DFT results

crystal & space group & case & theory & remark & net magnetization [μB/atom] & measured \\
\hline
nickel selenite & Pnma, No. 62 & - & B1WC & not the ground state & 0.40 & - \\
CoMn3 & P4/nmm, No. 129 & - & PBEsol & doubtful & 0.02 & - \\
BaK2MnO8V2 & P-3m1, No. 164 & -1% biaxial strain in the (11-20) plane & EV93 & - & 0.36 & - \\
Co3FeMnNi3 & Amm2, No. 38 & - & PBEsol & - & 1.38 & - \\
Ti2CoPt2CuAl2 & P-4m2 & - & PBEsol & not the ground state & 0.24 & - \\
CoFe4Mn2Ni5 & Pmm2, No. 25 & -0.5% uniaxial strain along [010] & PBEsol & - & 1.23 & - \\
MnAl & Pm-3m & - & PBEsol+SOC & - & 1.06 & - \\
CoPt2W & Cmcm, No. 63 & at 4 GPa & HSE06 & - & 0.70 & - \\
Cr2N4NbTi & Pmm2, No. 25 & at 4.5 GPa & PBEsol & - & 0.44 & - \\
Heusler AlCo2Ti & Fm-3m, No. 225 & - & rVV10 & - & 0.25 & saturation moment per atom = 0.175 μB (L2_1) \\
Mn3GeN2 & P63/mmc & - & AM05+SOC & - & 1.55 & - \\
GaMgNiO4 & Imma, No. 74 & - & r2SCAN+rVV10 & - & 0.14 & - \\
Co2P2Sm & I4/mmm, No. 139 & -1.6% uniaxial strain along [001] & PBEsol & - & 1.35 & - \\
Ag2Cu2O3 & I41/amd & - & PBEsol & doubtful & 0.04 & - \\
Co2Ti & I4_1/amd, No. 141 & - & TASK & doubtful & 0.37 & - \\
Ni8Zn & I4/mmm, No. 139 & +2% uniaxial strain along [110], other dimensions held & r2SCAN & - & 0.52 & - \\
Cu5Co7 & P3m1 & - & LDA & - & 0.87 & - \\
Fe2CoNi & I4/mmm & - & LDA+SOC & - & 1.51 & - \\
Sr2ReRhO6 & R-3 & - & r2SCAN & - & 0.20 & - \\
Cr3Ni2 & P4/mmm & - & LDA & doubtful: it relaxed to a cell whose proportions differ from the given one's by over 8% & 0.07 & - \\
Cu5O8 & F-43m & - & r2SCAN+rVV10 & doubtful & 0.38 & - \\
cesium nickel fluoride & Pm-3m, No. 221 & - & r2SCAN & not the ground state & 0.40 & CsNiF3 (phase not stated): saturation moment per atom = 0.12 μB (4.2 K, not the form ordering near 2.7 K) \\
MgO5V2 & Cmcm, No. 63 & -1.2% uniaxial strain along [001] & HSE06 & - & 0.25 & - \\
Cu3MoTi4 & P4/mmm, No. 123 & -0.8% uniaxial strain along [100] & r2SCAN & - & 0.29 & - \\
Co3Pt5 & Pmm2, No. 25 & - & WC & - & 0.90 & - \\
BaF6NaV & P312, No. 149 & +0.5% biaxial strain in the (0001) plane & sX-LDA & - & 0.22 & - \\
Mn2CoPt2Ni & P4mm & - & PBEsol & not the ground state & 1.75 & - \\
Cu7V & Fm-3m, No. 225 & - & r2SCAN & - & 0.38 & - \\
Ca2O8V3 & C2/m, No. 12 & +0.75% biaxial strain in the (001) plane & LDA & - & 0.23 & - \\
FeAlGe & Pnma & - & PBEsol & - & 0.33 & - \\
AlTmZn & P6_3/mmc, No. 194 & - & optPBE-vdW & - & 0.45 & - \\
MnCo3Ga2 & P-3m1 & at 1.5 GPa & LDA & - & 0.72 & - \\